First-principles data

DFT (PBEsol) gives a Co_{Al} center in silver aluminium oxide (AgAlO₂) [Pna2₁, No. 33] (on 1 of 8 sublattice sites) a substitution energy of 6.14 eV.
SCAN+rVV10 gives Cl substituting for B in YB [R-3m] (1 in 14) (remark: doubtful: it includes the strain energy of another functional's geometry) a substitution energy of 0.61 eV.
r2SCAN meta-GGA gives Hg substituting for Zn in CsAuZnTe2 [C2/m] (1 in 6) a substitution energy of 0.75 eV.
HSE06 hybrid DFT gives a Ta_{Sc} center in Cu₄Ni₂Sc [I4/mmm, No. 139] (on 1 of 4 sublattice sites) (remark: doubtful: it includes the strain energy of another functional's geometry) a substitution energy of 2.19 eV.
rVV10 gives a Bi_{Se} center (site 5 of 7) in Ta₂Hf₂Se₇Te [Pm, No. 6] (on 1 of 14 sublattice sites) a substitution energy of 2.14 eV.
r2SCAN meta-GGA predicts that Li substituting for Ag in Mg4RhAg [P4/mmm] (1 in 4) (remark: doubtful) has a substitution energy of 0.26 eV.
PET-OMAD-S (machine-learned potential) gives a Ga_{Sn} center (site 2 of 4) in Sn₈GeSi₇ [P4̄, No. 81] (on 1 of 16 sublattice sites) a substitution energy of -0.07 eV.
HSE06 hybrid DFT predicts that an In_{Ge} center in Ba₂GeAs₂ [P2₁/c, No. 14] (on 1 of 8 sublattice sites) (remark: doubtful: it includes the strain energy of another functional's geometry) has a substitution energy of 0.43 eV.